At the RPBE level, a single Mo adatom on Ru(0001) (unreacted with the surface) (remark: the same calculation in r2SCAN+rVV10 missed its lab check) shows a binding energy against the free atom (positive if bound) of 4.79 eV.
At the r²SCAN+rVV10 level, Ge-alloyed polar Pca2₁ Hf0.5Zr0.5O2 with Ge on 6.25% of cation sites ((111) film, +1% biaxial strain, Hf15Zr15Ge2O64 SQS cell, homogeneous polarization switching via the tetragonal phase) (remark: the tetragonal structure is distorted) shows a mean travel of the anions relative to the cations of 0.458 Å and an effective charge of an anion over its travel of -1.92 e.
According to binary-encounter-Bethe (BEB) theory on Hartree-Fock orbitals with an ωB97M-V threshold, gaseous SiF2(OH) (name: difluoro(hydroxo)silicon) (remark: not checked against measurements) has a total electron-impact ionization cross section at 10 eV of 0.0280 Å², a total electron-impact ionization cross section at 12 eV of 0.177 Å², a total electron-impact ionization cross section at 15 eV of 0.378 Å², a total electron-impact ionization cross section at 20 eV of 1.02 Å², a total electron-impact ionization cross section at 30 eV of 2.84 Å² and a total electron-impact ionization cross section at 50 eV of 4.77 Å².
According to ωB97M-V/SMD//B3LYP-D4, the first transition state in the aqueous oxidation of the Si-Ge bond of SiH(GeH3)(OH)-GeH3 (a cluster model of SiGe) by H2O2 (3 further explicit waters, etchant at 1 mol/L, multistep oxidation; at this point: Si-O forms and H transfer) has a Si-Ge Wiberg bond order (bond to the leaving group) of 0.91, an intrinsic atomic orbital charge on the central Si of 0.81 e, an intrinsic atomic orbital charge on the leaving Ge of 0.16 e and a Si-O Wiberg bond order (forming bond) of 0.32.